Relaxed structures from a DFT study of interstitial Al at the Si core of the basal 30° Shockley partial in SiC (P63mc)

They can include metastable forms and reference structures, such as a clean host or a free molecule. Learned potentials proposed many of the starting structures, and made any amorphous part.

The defect in the dipole's cell (AlC448Si448, net moment 1 μB), relaxed in r2SCAN:
897
Lattice="19.1785 -20.1684 -0.681 18.2296 20.1684 0.7312 0 0 12.3107" pbc="T T T"
C 24.365 -2.807 0.002
Si 11.866 0.265 0.038
C 19.031 -2.834 0.139
Si 20.79 -2.198 0.102
C 15.388 -0.33 0.071
C 17.277 -17.957 0.205
Si 20.839 -17.332 0.205
C 20.886 -5.354 0.227
Si 19.094 -4.73 0.214
Si 24.484 -4.703 0.246
Si 15.481 -2.219 0.179
C 15.556 -15.435 0.289
C 20.89 -15.442 0.256
Si 19.116 -14.809 0.265
C 19.142 -12.914 0.292
C 24.503 -12.927 0.321
Si 15.586 -12.289 0.323
Si 20.926 -12.29 0.294
C 15.592 -10.405 0.32
C 20.931 -10.399 0.303
Si 17.368 -9.774 0.298
Si 22.713 -9.763 0.329
C 12.033 -7.894 0.348
C 17.358 -7.881 0.275
C 22.701 -7.861 0.32
Si 15.579 -7.262 0.29
Si 20.913 -7.246 0.278
C 15.556 -5.377 0.259
Si 13.777 -4.756 0.302
C 13.734 -2.863 0.266
Si 10.248 -2.318 0.332
C 13.807 -12.904 0.359
C 10.258 -10.392 0.419
C 26.289 -10.405 0.402
Si 12.037 -9.775 0.369
Si 10.253 -7.286 0.41
Si 26.286 -7.219 0.442
C 10.249 -5.414 0.415
Si 28.074 -9.773 0.474
C 28.074 -7.865 0.514
C 26.286 -5.317 0.453
Si 8.48 -4.785 0.493
C 8.486 -2.907 0.534
C 31.71 -5.365 0.644
Si 29.939 -4.715 0.616
Si 8.669 0.248 0.592
C 3.227 -2.845 0.677
C 30.056 -2.817 0.738
Si 5.003 -2.221 0.656
Si 31.825 -2.197 0.767
C 5.078 -0.327 0.754
Si 3.331 0.313 0.787
Al 27.186 -1.756 0.899
C 31.919 -0.299 0.875
Si 30.18 0.345 0.949
Si 35.435 0.32 0.859
C 3.429 2.203 0.882
Si 7.052 2.788 0.943
C 8.849 2.115 0.991
C 30.217 2.244 1.035
Si 33.746 2.844 0.973
C 7.092 4.685 1.003
Si 5.305 5.338 0.971
Si 28.49 2.963 1.13
C 28.494 4.821 1.15
Si 10.698 5.296 1.127
Si 32.021 5.374 1.068
C 10.692 7.21 1.134
Si 7.113 7.86 1.052
Si 26.714 5.419 1.219
C 26.711 7.296 1.217
Si 12.476 7.848 1.215
Si 28.49 7.904 1.161
C 12.472 9.745 1.231
Si 24.929 10.399 1.22
C 24.932 12.28 1.218
C 25.007 2.243 1.272
Si 12.521 2.786 1.348
Si 23.226 2.862 1.333
C 12.497 4.683 1.258
C 17.864 4.725 1.345
C 23.185 4.75 1.297
Si 16.076 5.349 1.322
Si 21.405 5.372 1.323
C 16.054 7.244 1.285
C 21.386 7.263 1.299
Si 17.829 7.875 1.302
Si 23.156 7.896 1.272
C 17.822 9.763 1.296
C 23.152 9.775 1.259
Si 14.257 10.384 1.274
Si 19.601 10.398 1.292
C 14.27 12.282 1.302
C 19.611 12.291 1.304
Si 12.492 12.911 1.279
Si 17.836 12.913 1.319
Si 23.163 12.908 1.268
C 23.179 14.791 1.303
Si 21.417 15.43 1.345
Si 25.084 0.345 1.368
C 14.337 2.189 1.41
C 19.701 2.216 1.398
Si 17.913 2.838 1.406
C 17.866 14.802 1.356
Si 16.097 15.435 1.366
C 16.153 17.332 1.433
Si 17.938 17.963 1.438
C 18.051 -0.32 1.548
C 23.357 -0.302 1.46
Si 19.798 0.322 1.499
C 18.016 19.858 1.512
C 21.752 -2.819 1.645
Si 23.545 -2.184 1.6
Si 14.445 0.299 1.585
C 19.937 -17.959 1.732
C 16.382 -2.847 1.716
Si 18.136 -2.21 1.663
C 12.657 -0.352 1.684
Si 18.172 -17.329 1.751
C 18.219 -15.44 1.8
Si 16.449 -14.806 1.828
Si 21.795 -14.816 1.804
C 21.819 -12.917 1.832
Si 18.253 -12.291 1.835
C 18.259 -10.403 1.836
Si 20.037 -9.77 1.836
C 14.692 -7.883 1.838
C 20.026 -7.874 1.817
Si 18.243 -7.255 1.807
C 18.217 -5.367 1.764
C 23.586 -5.325 1.801
Si 16.434 -4.74 1.779
Si 21.785 -4.717 1.752
Si 12.821 -2.234 1.797
C 16.472 -12.914 1.853
Si 12.926 -12.276 1.908
Si 23.607 -12.296 1.857
C 12.928 -10.399 1.9
C 23.609 -10.4 1.875
Si 14.702 -9.773 1.861
Si 25.393 -9.767 1.934
Si 12.912 -7.267 1.875
Si 23.6 -7.231 1.862
C 12.89 -5.381 1.857
Si 11.111 -4.759 1.937
C 11.063 -2.833 1.945
Si 9.366 -9.775 1.966
C 9.363 -7.9 1.955
C 25.385 -7.862 1.957
Si 7.592 -7.277 2.017
C 7.6 -5.401 2.042
Si 27.249 -4.722 2.028
Si 28.992 -7.253 2.073
C 29.029 -5.369 2.113
Si 5.842 -4.75 2.107
Si 7.666 -2.259 2.117
Si 32.611 -4.73 2.208
C 5.879 -2.857 2.168
Si 2.357 -2.209 2.229
C 7.828 -0.367 2.195
C 27.467 -2.922 2.299
C 32.688 -2.832 2.302
Si 29.217 -2.206 2.338
Si 34.469 -2.204 2.31
C 2.428 -0.314 2.304
Si 0.677 0.319 2.332
Si 6.029 0.287 2.282
Si 27.68 0.519 2.323
C 34.546 -0.307 2.394
Si 32.79 0.329 2.436
Si 4.347 2.82 2.438
C 29.329 -0.3 2.508
C 6.128 2.175 2.45
C 32.857 2.22 2.512
C 4.396 4.713 2.494
Si 9.78 2.728 2.62
Si 31.104 2.863 2.575
C 9.792 4.645 2.63
C 31.131 4.752 2.614
Si 8.002 5.309 2.567
C 8.009 7.22 2.596
C 27.63 2.349 2.691
Si 29.375 5.417 2.682
C 29.379 7.294 2.692
Si 9.795 7.846 2.665
C 9.793 9.749 2.7
C 25.817 9.777 2.749
Si 25.864 2.908 2.789
C 25.832 4.783 2.772
Si 13.394 5.328 2.8
Si 24.059 5.394 2.821
C 13.377 7.227 2.768
C 18.723 7.253 2.845
C 24.046 7.279 2.806
Si 15.156 7.863 2.815
Si 20.495 7.883 2.837
Si 25.82 7.903 2.762
C 15.15 9.754 2.817
C 20.489 9.769 2.827
Si 11.58 10.379 2.765
Si 16.931 10.391 2.835
Si 22.265 10.402 2.804
C 11.592 12.278 2.802
C 22.273 12.289 2.81
Si 20.502 12.914 2.843
C 26.086 -0.304 2.92
C 11.605 2.135 2.891
C 22.357 2.224 2.887
Si 15.234 2.824 2.937
Si 20.574 2.846 2.92
C 15.189 4.712 2.861
C 20.528 4.734 2.873
Si 18.745 5.36 2.877
C 16.944 12.287 2.854
Si 15.167 12.909 2.851
C 15.202 14.801 2.894
C 20.525 14.8 2.879
Si 18.76 15.434 2.905
C 20.698 -0.312 3.047
Si 22.448 0.328 2.988
C 17.031 2.206 2.953
C 18.807 17.328 2.967
C 15.394 -0.334 3.112
Si 17.138 0.311 3.061
C 19.047 -2.834 3.207
C 24.484 -2.805 3.214
Si 15.477 -2.223 3.239
Si 20.817 -2.201 3.165
C 17.279 -17.956 3.284
Si 20.841 -17.333 3.281
C 20.891 -15.443 3.333
Si 19.117 -14.81 3.343
C 17.357 -7.882 3.35
C 15.556 -5.378 3.331
C 20.892 -5.354 3.298
Si 19.099 -4.73 3.287
Si 24.494 -4.709 3.349
C 13.732 -2.868 3.32
Si 11.787 0.255 3.286
C 15.557 -15.434 3.368
C 13.808 -12.903 3.437
C 19.142 -12.914 3.369
C 24.501 -12.926 3.398
Si 15.587 -12.289 3.399
Si 20.927 -12.291 3.371
C 15.592 -10.405 3.395
C 20.932 -10.4 3.379
Si 12.037 -9.775 3.445
Si 17.368 -9.774 3.374
Si 22.714 -9.765 3.405
C 12.033 -7.894 3.425
C 22.703 -7.862 3.395
Si 15.579 -7.263 3.366
Si 20.915 -7.246 3.353
Si 13.777 -4.759 3.373
Si 26.29 -2.177 3.432
C 10.258 -10.39 3.497
C 26.289 -10.409 3.482
Si 10.253 -7.287 3.478
Si 26.286 -7.237 3.516
C 10.247 -5.417 3.485
C 26.285 -5.346 3.513
Si 28.075 -9.777 3.552
C 28.074 -7.87 3.59
Si 8.477 -4.791 3.582
C 8.473 -2.918 3.645
Si 10.226 -2.317 3.592
C 31.703 -5.365 3.723
Si 29.931 -4.723 3.697
C 3.228 -2.845 3.749
Si 5.005 -2.221 3.725
C 5.088 -0.327 3.797
Si 3.336 0.312 3.844
Si 8.593 0.263 3.841
C 30.05 -2.83 3.853
Si 31.819 -2.193 3.862
Si 35.439 0.321 3.942
C 31.895 -0.294 3.975
Si 30.139 0.36 4.045
C 3.433 2.202 3.957
Si 7.038 2.803 4.029
Si 5.301 5.342 4.05
C 8.813 2.139 4.087
C 30.218 2.246 4.121
Si 33.748 2.846 4.053
C 7.084 4.695 4.083
Si 32.023 5.375 4.146
Si 7.113 7.858 4.131
C 10.216 -0.507 4.155
Si 28.482 2.925 4.215
C 28.491 4.802 4.229
Si 10.7 5.296 4.202
C 10.692 7.209 4.212
Si 28.49 7.907 4.238
C 25.001 2.251 4.343
C 12.502 4.687 4.33
Si 26.717 5.417 4.294
C 26.712 7.295 4.292
Si 12.476 7.848 4.294
Si 23.155 7.897 4.347
C 12.471 9.746 4.313
C 23.152 9.776 4.335
Si 24.929 10.4 4.296
C 24.932 12.281 4.295
Si 23.163 12.909 4.344
Si 25.115 0.356 4.434
Si 12.535 2.796 4.42
Si 23.223 2.863 4.404
C 17.861 4.725 4.422
C 23.184 4.751 4.372
Si 16.073 5.347 4.399
Si 21.404 5.373 4.399
C 16.053 7.243 4.364
C 21.386 7.264 4.376
Si 17.828 7.875 4.379
C 17.822 9.763 4.374
Si 14.256 10.384 4.353
Si 19.601 10.398 4.369
C 14.268 12.283 4.381
C 19.611 12.29 4.382
Si 12.489 12.911 4.356
Si 17.837 12.912 4.398
C 17.867 14.801 4.437
C 23.18 14.791 4.376
Si 16.099 15.435 4.448
Si 21.417 15.431 4.421
C 23.359 -0.295 4.525
C 14.354 2.191 4.482
C 19.695 2.216 4.471
Si 17.908 2.836 4.482
C 16.159 17.331 4.521
Si 17.942 17.963 4.521
C 18.027 -0.32 4.621
Si 14.53 0.297 4.645
Si 19.781 0.321 4.567
C 18.018 19.858 4.594
C 21.724 -2.823 4.724
Si 18.122 -2.21 4.726
Si 23.499 -2.183 4.696
C 12.842 -0.367 4.739
C 19.941 -17.96 4.81
Si 18.175 -17.329 4.83
C 18.212 -5.368 4.835
Si 21.778 -4.722 4.829
C 16.366 -2.844 4.786
C 18.22 -15.44 4.878
Si 16.45 -14.805 4.906
Si 21.792 -14.812 4.882
C 16.472 -12.912 4.931
C 21.818 -12.915 4.91
Si 18.253 -12.291 4.912
Si 23.607 -12.296 4.935
C 18.258 -10.403 4.914
Si 14.707 -9.778 4.938
Si 20.037 -9.771 4.913
C 14.703 -7.895 4.915
C 20.024 -7.876 4.891
Si 18.241 -7.256 4.881
Si 23.595 -7.237 4.942
C 12.924 -5.42 4.934
C 23.578 -5.341 4.883
Si 16.427 -4.739 4.853
Si 12.866 -2.262 4.87
Si 12.926 -12.274 4.985
C 12.929 -10.397 4.977
C 23.609 -10.401 4.953
Si 9.367 -9.77 5.045
Si 25.393 -9.767 5.015
C 9.367 -7.891 5.034
C 25.384 -7.86 5.037
Si 12.929 -7.287 4.952
Si 11.151 -4.838 5.011
C 11.162 -3.01 5.013
Si 7.591 -7.278 5.096
Si 28.97 -7.233 5.149
C 7.592 -5.406 5.123
Si 27.194 -4.673 5.058
C 27.212 -2.743 5.051
C 28.983 -5.329 5.188
Si 5.833 -4.756 5.186
C 5.847 -2.87 5.248
Si 7.604 -2.251 5.199
Si 32.603 -4.728 5.286
Si 2.366 -2.209 5.307
Si 29.049 -2.154 5.32
C 7.617 -0.358 5.297
C 32.679 -2.833 5.384
Si 34.463 -2.203 5.392
C 2.448 -0.313 5.381
Si 0.687 0.318 5.41
Si 5.932 0.304 5.374
C 29.183 -0.263 5.545
C 34.546 -0.306 5.471
Si 32.792 0.331 5.508
C 6.104 2.189 5.531
Si 4.337 2.832 5.518
C 32.858 2.222 5.591
C 4.39 4.721 5.573
Si 8.004 5.31 5.644
Si 9.8 2.74 5.688
Si 31.104 2.867 5.651
C 9.797 4.652 5.708
C 31.132 4.754 5.692
C 8.01 7.221 5.675
Si 9.795 7.847 5.745
C 27.591 2.376 5.76
C 25.823 4.806 5.846
Si 29.376 5.422 5.751
C 13.375 7.226 5.848
C 29.379 7.298 5.766
Si 25.82 7.906 5.838
C 9.791 9.751 5.78
C 25.818 9.78 5.826
Si 11.574 10.388 5.843
C 10.244 -0.516 5.894
Si 25.835 2.941 5.853
C 15.188 4.712 5.942
C 20.523 4.738 5.949
Si 13.392 5.324 5.881
Si 24.05 5.405 5.896
C 18.721 7.255 5.923
C 24.043 7.287 5.883
Si 15.155 7.863 5.893
Si 20.494 7.886 5.914
C 15.148 9.755 5.896
C 20.489 9.771 5.904
Si 16.93 10.392 5.913
Si 22.266 10.403 5.881
C 11.576 12.295 5.879
C 16.941 12.288 5.932
C 22.274 12.291 5.887
Si 15.163 12.911 5.929
Si 20.503 12.914 5.921
C 25.938 -0.268 5.999
Si 22.424 0.341 6.044
C 11.637 2.154 5.951
C 17.03 2.206 6.035
C 22.346 2.235 5.959
Si 15.231 2.823 6.017
Si 20.567 2.851 5.994
Si 18.742 5.362 5.953
C 15.196 14.802 5.972
C 20.528 14.801 5.957
Si 18.762 15.435 5.983
C 18.815 17.33 6.047
C 20.678 -0.31 6.111
Si 27.595 0.556 6.119
Si 20.763 -2.201 6.222
C 15.386 -0.33 6.223
Si 11.867 0.265 6.193
Si 17.133 0.312 6.157
C 19.011 -2.837 6.27
C 24.401 -2.8 6.288
Si 15.477 -2.22 6.327
C 17.279 -17.956 6.362
Si 20.84 -17.332 6.362
C 15.557 -15.433 6.446
C 20.89 -15.442 6.412
Si 19.116 -14.809 6.421
C 19.142 -12.914 6.447
Si 20.926 -12.292 6.449
C 17.358 -7.881 6.429
Si 15.579 -7.262 6.443
Si 20.911 -7.251 6.427
C 15.555 -5.377 6.411
C 20.88 -5.361 6.369
Si 19.089 -4.732 6.359
Si 24.462 -4.702 6.427
C 13.732 -2.864 6.418
Si 26.176 -2.118 6.407
C 13.808 -12.902 6.515
C 24.503 -12.927 6.477
Si 15.586 -12.288 6.478
C 15.592 -10.404 6.475
C 20.93 -10.401 6.457
Si 12.038 -9.774 6.524
Si 17.368 -9.774 6.452
Si 22.711 -9.768 6.482
C 12.033 -7.893 6.504
C 22.698 -7.871 6.471
Si 13.776 -4.757 6.455
Si 10.248 -2.318 6.487
C 10.258 -10.39 6.574
C 26.289 -10.404 6.562
Si 28.072 -9.767 6.63
Si 10.254 -7.286 6.566
Si 26.282 -7.209 6.589
C 10.249 -5.414 6.571
C 26.274 -5.295 6.58
Si 8.48 -4.785 6.648
C 28.066 -7.854 6.669
C 8.487 -2.907 6.69
Si 8.669 0.248 6.747
C 31.678 -5.348 6.796
Si 29.895 -4.695 6.763
C 3.229 -2.845 6.834
Si 5.004 -2.222 6.812
C 29.93 -2.797 6.865
Si 31.761 -2.193 6.911
C 5.079 -0.327 6.91
Si 3.332 0.313 6.943
C 31.885 -0.296 7.029
Si 35.437 0.322 7.017
C 3.43 2.203 7.038
Si 30.142 0.343 7.098
C 8.849 2.114 7.146
Si 7.052 2.788 7.099
Si 33.748 2.847 7.13
Si 5.305 5.338 7.127
C 30.203 2.244 7.188
C 7.092 4.685 7.159
Si 32.022 5.378 7.224
Si 7.113 7.861 7.209
Si 28.479 2.976 7.282
C 28.492 4.831 7.303
Si 10.698 5.297 7.283
C 10.691 7.211 7.292
Si 28.49 7.907 7.316
C 24.969 2.303 7.408
C 12.497 4.683 7.414
C 23.171 4.769 7.45
Si 26.711 5.427 7.37
C 16.053 7.245 7.441
C 26.71 7.302 7.37
Si 12.474 7.852 7.372
Si 23.153 7.9 7.426
C 12.468 9.753 7.39
C 23.152 9.778 7.414
Si 14.252 10.389 7.43
Si 19.6 10.399 7.447
Si 24.929 10.4 7.375
C 24.932 12.28 7.374
Si 12.476 12.924 7.434
Si 23.163 12.908 7.424
Si 25.005 0.425 7.483
C 19.697 2.219 7.55
Si 12.522 2.785 7.504
Si 23.201 2.89 7.479
C 17.862 4.727 7.5
Si 16.074 5.349 7.477
Si 21.396 5.382 7.477
C 21.381 7.27 7.454
Si 17.828 7.876 7.457
C 17.822 9.764 7.451
C 14.258 12.29 7.458
C 19.611 12.291 7.459
Si 17.836 12.913 7.475
C 17.866 14.802 7.513
C 23.18 14.791 7.459
Si 16.096 15.436 7.524
Si 21.418 15.43 7.501
C 23.291 -0.285 7.599
Si 19.785 0.324 7.644
C 14.338 2.189 7.566
Si 17.91 2.838 7.56
C 16.159 17.331 7.596
Si 17.941 17.963 7.598
Si 23.366 -2.186 7.715
C 18.042 -0.322 7.698
Si 14.446 0.298 7.74
C 18.017 19.859 7.669
C 21.628 -2.827 7.772
Si 18.119 -2.211 7.804
C 12.659 -0.352 7.84
C 19.938 -17.958 7.888
Si 18.174 -17.328 7.907
C 18.214 -5.367 7.914
Si 16.43 -4.741 7.931
Si 21.754 -4.723 7.899
C 16.371 -2.848 7.865
C 18.219 -15.439 7.956
Si 16.45 -14.805 7.983
Si 21.795 -14.815 7.959
C 16.472 -12.913 8.009
C 21.82 -12.916 7.987
Si 18.252 -12.291 7.99
Si 23.609 -12.293 8.012
C 18.258 -10.403 7.992
C 23.611 -10.395 8.03
Si 14.703 -9.772 8.016
Si 20.036 -9.771 7.991
C 14.693 -7.881 7.993
C 20.024 -7.876 7.97
Si 12.912 -7.267 8.03
Si 18.242 -7.256 7.96
Si 23.587 -7.24 8.014
C 12.892 -5.38 8.013
C 23.557 -5.354 7.951
Si 12.823 -2.234 7.952
Si 12.926 -12.274 8.063
C 12.928 -10.397 8.055
Si 9.366 -9.774 8.122
Si 25.395 -9.754 8.092
C 9.364 -7.899 8.111
C 25.386 -7.836 8.115
Si 11.112 -4.759 8.092
Si 27.169 -4.629 8.146
C 11.064 -2.833 8.1
C 27.15 -2.69 8.087
Si 7.592 -7.276 8.173
Si 28.961 -7.214 8.229
C 7.601 -5.401 8.198
C 28.965 -5.304 8.266
Si 5.843 -4.75 8.263
C 5.88 -2.857 8.324
Si 7.667 -2.259 8.273
Si 32.593 -4.724 8.357
C 32.653 -2.827 8.435
Si 2.359 -2.209 8.385
Si 29.023 -2.146 8.41
C 7.829 -0.367 8.351
Si 6.029 0.288 8.437
Si 34.45 -2.202 8.456
C 2.429 -0.313 8.46
C 34.536 -0.305 8.544
Si 0.678 0.319 8.487
Si 27.61 0.563 8.466
Si 32.777 0.33 8.583
C 6.129 2.175 8.606
Si 4.348 2.821 8.593
C 29.251 -0.278 8.651
C 32.851 2.221 8.663
Si 31.098 2.866 8.724
C 4.397 4.714 8.65
Si 8.002 5.31 8.723
C 27.604 2.379 8.837
Si 9.781 2.728 8.776
C 9.792 4.646 8.786
C 31.129 4.754 8.766
Si 29.373 5.422 8.836
C 8.01 7.222 8.752
C 29.378 7.298 8.847
Si 9.794 7.851 8.822
Si 25.838 2.94 8.931
C 25.824 4.807 8.924
C 13.377 7.229 8.923
Si 25.819 7.906 8.918
C 9.788 9.758 8.857
C 25.817 9.779 8.905
Si 11.57 10.395 8.921
C 25.94 -0.122 8.999
C 11.606 2.135 9.047
C 22.343 2.243 9.041
C 15.189 4.713 9.017
C 20.521 4.741 9.028
Si 13.394 5.329 8.955
Si 18.74 5.363 9.032
Si 24.049 5.407 8.974
C 18.72 7.256 9.001
C 24.042 7.288 8.961
Si 15.156 7.865 8.97
Si 20.492 7.888 8.993
C 15.148 9.758 8.972
C 20.489 9.772 8.983
Si 16.93 10.393 8.99
Si 22.265 10.403 8.96
C 11.569 12.305 8.958
C 16.939 12.29 9.009
C 22.273 12.29 8.965
Si 15.16 12.914 9.005
Si 20.502 12.914 8.998
C 15.19 14.806 9.045
C 20.526 14.8 9.034
Si 22.41 0.35 9.131
C 17.033 2.206 9.11
Si 15.235 2.824 9.093
Si 20.564 2.854 9.075
Si 18.761 15.435 9.06
C 18.811 17.328 9.123
C 24.199 -2.819 9.234
Si 25.87 -1.965 9.21
C 20.67 -0.308 9.201
Si 17.14 0.311 9.219
Si 20.746 -2.199 9.305
C 15.396 -0.335 9.27
C 17.277 -17.956 9.437
Si 20.841 -17.332 9.437
Si 19.085 -4.731 9.442
C 19.002 -2.836 9.358
Si 15.48 -2.223 9.397
Si 11.788 0.254 9.442
C 15.556 -15.434 9.522
C 20.891 -15.442 9.489
Si 19.117 -14.809 9.498
C 19.142 -12.914 9.525
Si 20.926 -12.291 9.527
C 20.93 -10.4 9.535
Si 17.368 -9.773 9.53
C 17.359 -7.88 9.506
Si 15.58 -7.262 9.522
Si 20.91 -7.25 9.507
C 15.557 -5.377 9.488
C 20.878 -5.358 9.452
Si 13.778 -4.759 9.529
Si 24.435 -4.693 9.483
C 13.735 -2.868 9.477
C 13.808 -12.903 9.592
C 24.501 -12.922 9.554
Si 15.586 -12.289 9.554
C 15.592 -10.404 9.55
C 26.289 -10.401 9.637
Si 12.038 -9.775 9.6
Si 22.711 -9.766 9.561
C 12.033 -7.893 9.581
C 22.697 -7.868 9.55
Si 10.254 -7.287 9.634
C 10.248 -5.417 9.641
C 10.258 -10.389 9.653
Si 28.07 -9.761 9.707
C 28.065 -7.844 9.748
Si 26.282 -7.18 9.675
C 26.275 -5.237 9.684
Si 8.477 -4.791 9.737
Si 10.227 -2.317 9.748
Si 29.905 -4.703 9.841
C 8.475 -2.918 9.801
C 31.686 -5.353 9.872
C 3.229 -2.845 9.905
C 29.963 -2.807 9.929
Si 5.005 -2.221 9.881
Si 31.774 -2.189 9.98
C 5.088 -0.326 9.953
Si 3.336 0.312 9.999
Si 8.594 0.263 9.996
C 31.879 -0.292 10.112
Si 35.436 0.321 10.091
C 3.433 2.202 10.112
Si 30.125 0.361 10.178
C 8.813 2.139 10.243
Si 7.038 2.804 10.184
Si 33.746 2.846 10.205
C 7.084 4.696 10.238
Si 5.302 5.344 10.205
C 10.216 -0.507 10.31
C 30.209 2.249 10.264
Si 32.021 5.375 10.3
Si 7.113 7.863 10.286
Si 28.476 2.934 10.359
C 28.487 4.807 10.382
Si 10.7 5.298 10.357
C 10.692 7.212 10.366
C 26.71 7.297 10.45
Si 12.475 7.851 10.447
Si 28.489 7.907 10.395
Si 25.063 0.446 10.55
C 24.977 2.31 10.498
C 12.502 4.687 10.485
C 23.174 4.768 10.529
Si 26.713 5.419 10.451
C 16.053 7.244 10.518
C 21.382 7.27 10.531
Si 17.828 7.876 10.535
Si 23.154 7.899 10.505
C 12.469 9.751 10.464
C 17.822 9.764 10.529
C 23.152 9.778 10.492
Si 14.253 10.388 10.507
Si 19.6 10.399 10.525
Si 24.929 10.4 10.452
C 14.261 12.288 10.534
C 19.61 12.291 10.537
C 24.933 12.281 10.45
Si 12.48 12.921 10.512
Si 23.163 12.909 10.499
C 23.18 14.791 10.531
C 14.355 2.191 10.638
C 19.698 2.217 10.633
Si 12.535 2.796 10.575
Si 17.909 2.836 10.64
Si 23.205 2.888 10.562
C 17.861 4.725 10.579
Si 16.074 5.348 10.555
Si 21.398 5.381 10.555
Si 17.835 12.914 10.552
C 17.864 14.803 10.589
Si 16.094 15.436 10.598
Si 21.418 15.431 10.576
C 23.33 -0.281 10.669
Si 19.782 0.322 10.734
C 16.151 17.332 10.664
Si 17.937 17.963 10.671
C 18.015 19.859 10.746
Si 23.344 -2.182 10.777
C 18.03 -0.32 10.785
Si 14.532 0.297 10.803
C 21.628 -2.828 10.865
Si 18.123 -2.209 10.896
C 12.844 -0.367 10.896
C 19.94 -17.96 10.964
Si 18.173 -17.33 10.984
C 18.219 -15.44 11.033
Si 21.792 -14.811 11.038
Si 18.241 -7.254 11.04
C 18.213 -5.364 10.998
C 23.561 -5.342 11.031
Si 16.428 -4.738 11.013
Si 21.757 -4.725 10.984
C 16.368 -2.843 10.951
Si 12.868 -2.261 11.027
Si 16.449 -14.806 11.061
C 16.472 -12.913 11.087
C 21.819 -12.913 11.065
Si 12.926 -12.275 11.14
Si 18.252 -12.291 11.068
Si 23.608 -12.293 11.091
C 12.929 -10.397 11.133
C 18.258 -10.403 11.07
C 23.61 -10.395 11.109
Si 14.707 -9.778 11.094
Si 20.037 -9.77 11.07
C 14.704 -7.895 11.071
C 20.025 -7.873 11.051
Si 12.929 -7.287 11.108
Si 23.589 -7.234 11.092
C 12.925 -5.42 11.09
Si 9.367 -9.771 11.2
Si 25.395 -9.755 11.166
C 9.366 -7.891 11.189
C 25.385 -7.841 11.188
Si 11.152 -4.838 11.167
C 11.164 -3.009 11.17
Si 7.59 -7.278 11.252
Si 28.983 -7.236 11.309
C 7.592 -5.406 11.278
Si 5.832 -4.756 11.341
Si 27.253 -4.659 11.303
C 29.017 -5.347 11.352
Si 32.602 -4.728 11.433
C 5.847 -2.87 11.403
Si 7.604 -2.251 11.354
Si 25.828 -2.041 11.418
C 32.667 -2.83 11.508
Si 2.364 -2.209 11.461
Si 29.153 -2.165 11.515
Si 34.457 -2.203 11.53
C 7.617 -0.358 11.452
C 2.447 -0.313 11.536
Si 5.932 0.304 11.529
C 27.452 -2.841 11.578
C 34.544 -0.307 11.618
Si 0.685 0.318 11.563
C 29.235 -0.258 11.701
Si 32.791 0.33 11.653
C 6.104 2.189 11.686
C 32.855 2.221 11.74
Si 4.337 2.832 11.673
C 4.39 4.721 11.728
Si 9.8 2.741 11.843
Si 31.102 2.864 11.799
C 31.13 4.752 11.844
Si 8.004 5.311 11.799
C 8.01 7.222 11.829
C 27.6 2.376 11.906
C 9.797 4.653 11.862
Si 29.374 5.419 11.906
C 29.378 7.295 11.922
Si 9.795 7.849 11.897
C 9.791 9.755 11.931
C 10.244 -0.516 12.05
Si 25.843 2.934 12.018
C 25.824 4.801 12.009
Si 13.392 5.324 12.035
C 13.376 7.226 12.001
C 24.043 7.285 12.039
Si 15.155 7.863 12.047
Si 25.82 7.905 11.996
C 15.149 9.755 12.049
C 25.818 9.779 11.983
Si 11.577 10.386 11.998
Si 22.265 10.403 12.038
C 11.585 12.289 12.036
C 22.274 12.291 12.043
C 25.958 -0.245 12.08
C 11.637 2.154 12.106
C 22.357 2.233 12.123
C 15.188 4.712 12.097
C 20.527 4.737 12.106
Si 18.744 5.361 12.11
Si 24.052 5.403 12.054
C 18.722 7.255 12.078
Si 20.494 7.886 12.071
C 20.489 9.77 12.061
Si 16.93 10.392 12.067
C 16.942 12.288 12.086
Si 15.164 12.911 12.083
Si 20.502 12.915 12.076
C 15.196 14.803 12.122
C 20.527 14.801 12.112
Si 18.76 15.435 12.137
Si 22.446 0.338 12.216
C 17.031 2.206 12.193
Si 15.232 2.823 12.174
Si 20.573 2.849 12.156
C 18.811 17.33 12.198
C 20.697 -0.309 12.283
Si 17.137 0.312 12.319
Si 27.646 0.56 12.27
